DFT results

With r²SCAN+U, we obtain for Ho2CoPa4O14 in P42/mnm (remark: 4f moments left out; the magnetic order is undecided) a maximum magnetic moment on an individual atom of 2.68 μB and a saturation magnetic polarisation J_s of 0.11 T. With HSE06+D3, we obtain for Na2Mg(SO3)2·2H2O in P-1, No. 2 a mean atomic volume of 11.0 Å³ per atom. Calculations on ZrPtSn in F-43m (temperature: 1600) with PET-MAD, by classical dynamics yield an average coefficient of linear thermal expansion between 300 K and 1600 K from MD simulations using a universal machine-learning potential of 8.3 ×10⁻⁶ K⁻¹. Calculations on the (11-20) surface of La3AgCd3Sn2 in P-62m with DFT (r2SCAN) yield an E_surf of 0.90 J m-2. Calculations on Sc2NiP2 in P63/mmc, No. 194 with DFT (r2SCAN) yield a calculated VBM–CBM gap of 0.00 eV. Calculations on Tl3Bi2Mn2F13 in P1, No. 1 with DFT (r2SCAN) yield a formation energy per atom of -2.44 eV/atom. Calculations on La3BeCrS7 in P63 with DFT (r2SCAN) yield a maximum magnetic moment on an individual atom of 2.66 μB, a saturation magnetic polarisation J_s of 0.00 T and an energy gain of the FM state over the most stable alternative spin configuration of -60 meV per magnetic atom. With DFT (r2SCAN), we obtain for ZnWN2 in P63/mmc, No. 194 a mean atomic volume of 9.8 Å³ per atom.